Relaxed structures from a DFT study of the etch step (*N)2SnF2 + HCl(g) → (*N)SnClF2 + *NH (HCl breaking the Sn-N back bond; once the site has reacted with 1 HF; Sn in place of the reacting Si atom; the site also has a dative bond to *NH2) on β-Si3N4(0001) with 6.0 NH2 and 6.0 NH per nm²

They can include metastable forms, forms that only their symmetry keeps from distorting, and reference structures, such as a clean host or a free molecule. Many lattices were held, and may come from another functional. Learned potentials proposed many of the starting structures, and made any amorphous part.

A slab (1 Cl, 2 F, 45 H, 68 N, 44 Si and 1 Sn atoms), relaxed in r2SCAN+rVV10 with the first 60 atoms held:
161
Lattice="13.1581 0 0 -6.5791 11.3953 0 0 0 25" pbc="T T F"
H 10.907 0.976 6
H 6.859 1.361 6
H 1.971 1.461 6
H 4.328 4.775 6
H 0.28 5.159 6
H 8.55 5.26 6
H -2.251 8.573 6
H 6.859 8.958 6
H 1.971 9.058 6
H 4.546 1.866 6.36
H -0.657 2.727 6.36
H 9.269 3.005 6.359
H -2.033 5.664 6.36
H 5.922 6.525 6.36
H 2.689 6.803 6.359
H 4.546 9.463 6.36
H -0.657 10.323 6.36
H -3.89 10.602 6.359
N 8.772 0 7.197
Si 10.487 0.212 7.197
Si 7.731 1.379 7.197
Si 1.52 2.207 7.197
N -0.203 2.392 7.197
N 4.609 2.426 7.197
N 8.752 2.779 7.197
N 2.193 3.798 7.197
Si 3.908 4.011 7.197
Si 1.152 5.177 7.197
Si 8.099 6.006 7.197
N -1.97 6.225 7.197
N 6.376 6.191 7.197
N 2.173 6.577 7.197
N -4.386 7.597 7.197
Si -2.672 7.809 7.197
Si 7.731 8.975 7.197
Si 1.52 9.804 7.197
N -0.203 9.989 7.197
N 4.609 10.023 7.197
N -4.406 10.375 7.197
N 4.386 0 8.649
N 10.985 1.02 8.649
N 1.97 1.372 8.649
N 6.783 1.406 8.649
Si 5.059 1.591 8.649
Si -1.152 2.42 8.649
Si 9.251 3.586 8.649
N -2.193 3.799 8.649
N 4.406 4.818 8.649
N 0.203 5.205 8.649
N 8.549 5.171 8.649
Si -1.52 5.389 8.649
Si 5.427 6.218 8.649
Si 2.672 7.384 8.649
N 4.386 7.597 8.649
N -2.173 8.617 8.649
N 1.97 8.969 8.649
N 6.782 9.003 8.649
Si 5.059 9.188 8.649
Si -1.152 10.017 8.649
Si -3.908 11.183 8.649
N 8.782 0.004 10.117
Si 10.498 0.201 10.107
Si 7.739 1.387 10.098
Si 1.506 2.195 10.124
N -0.229 2.413 10.116
N 4.621 2.42 10.086
N 8.751 2.798 10.094
Si 3.916 4.003 10.121
Si 1.161 5.18 10.113
Si 8.075 6.004 10.101
N -1.945 6.221 10.091
N 6.355 6.199 10.097
N 2.174 6.591 10.101
N 8.773 7.585 10.131
Si -2.664 7.796 10.099
Si 7.745 8.969 10.081
Si 1.515 9.807 10.105
N -0.208 9.976 10.082
N 4.632 10.019 10.099
N -4.363 10.332 10.06
N 2.194 3.788 10.152
N 1.911 1.26 11.499
N 6.803 1.411 11.545
Si 5.084 1.576 11.53
Si -1.238 2.441 11.521
Si 9.208 3.626 11.549
Si -1.494 5.399 11.549
Si -1.154 9.992 11.533
Si -3.864 11.16 11.49
N 11 0.99 11.586
N 10.923 3.834 11.595
N 4.409 4.806 11.585
N 0.228 5.188 11.586
N 8.505 5.197 11.567
Si 5.402 6.218 11.558
Si 2.664 7.421 11.555
N 4.383 7.612 11.61
N -2.165 8.588 11.556
N 1.95 8.99 11.566
N 6.814 9.037 11.555
Si 5.08 9.184 11.555
N -2.166 11.38 11.582
N 4.516 2.409 12.878
N 8.735 2.731 12.921
N -2.033 6.238 12.934
N 6.413 6.314 12.922
N 2.194 6.554 12.943
Si 7.812 8.987 12.944
N -0.189 10.009 12.924
N -4.328 10.343 12.916
Si 10.449 0.178 13.042
Si 7.716 1.36 13.019
Si 8.081 6.026 13.031
Si -2.656 7.823 13.031
N 4.604 10.036 12.958
N -0.405 2.549 13.082
Si 3.95 4.006 13.077
Si 1.196 5.183 13.057
Si 1.494 9.802 13.052
N 2.176 11.385 13.129
N -4.374 7.608 13.197
N 2.232 3.852 13.306
Sn 1.619 1.898 13.414
H -0.453 3.508 13.468
H -2.449 5.601 13.613
H -3.595 10.334 13.627
H -0.562 10.646 13.627
H 4.412 1.815 13.696
H -1.028 2.036 13.739
H 9.346 2.904 13.712
H 2.809 6.738 13.737
H 4.379 9.392 13.722
H 5.933 6.633 13.763
N 6.751 1.325 14.435
N 0.128 5.13 14.417
N 8.597 5.181 14.448
N -2.219 8.699 14.448
N 10.914 0.981 14.505
N 4.682 4.567 14.533
H -0.557 5.865 14.522
N 6.956 9.296 14.529
F 0.521 0.632 14.584
H 8.072 4.334 14.639
H 1.349 8.121 14.642
H -1.247 8.929 14.601
N 1.745 9.05 14.561
H 6.774 10.316 14.57
H 6.21 2.135 14.708
F 2.952 1.344 14.766
H 4.673 5.552 14.793
H 6.091 8.749 14.797
H 11.759 0.671 14.974
H 2.654 9.025 15.011
H 7.111 0.819 15.231
H 10.169 1.127 15.172
H 4.228 4.082 15.306
H 0.583 4.909 15.294
H 8.567 5.767 15.274
H -2.651 8.371 15.302
H 7.642 9.107 15.261
Cl 4.579 7.71 15.46
